DFT results

When Ni2GeSb in P-6m2 is calculated with r2SCAN+rVV10, the calculated energy gap is 0.0 eV. We ran LDA on Ge3SnO8 in Pmmm and found that its calculated energy gap is 1.1 eV.